Crystal & Symmetry & System & Functional & Vacuum work function [eV] \\
\hline
In5PAs4 & I4/mmm & (100) surface, 7.9 Å film & MS0 & 4.80 \\
triclinic Ti$_{5}$Mo & P$\bar{1}$ & (110) face, 7.9-Å-thick slab & r2SCAN+SOC & 3.86 \\
tetragonal TiNi$_{4}$ & I4/m & (110) face, 4.0-Å-thick slab & WC & 4.40 \\
CaMgAu$_{2}$ & - & (10$\bar{1}$0)-oriented film, around 9 Å in thickness, indices relative to the ordered structure's axes, outermost Au exchanged for Cu & GGA-PBEsol & 3.15 \\